{"formula": "the product complex of the gas-phase protolysis Al(CH3CH(CH3)O)(CH3)2 + HBr → Al(CH3)2Br + CH3CH(CH3)OH", "case": "singlet", "xc": "PBE0-D3(BJ)//ωB97X-D3(BJ)", "remark": "not checked against measurements", "enthalpy at 298 K relative to the separated reactants [kJ/mol]": -135.7}
{"formula": "prereaction complex for the ligand exchange HfH3I(g) + BH3(g) → HfH4(g) + BH2I(g)", "case": "spin singlet", "xc": "r2SCAN-D4//ωB97X-D3(BJ)", "remark": "not checked against measurements", "enthalpy at 298 K relative to the separated reactants [kJ/mol]": -257.5}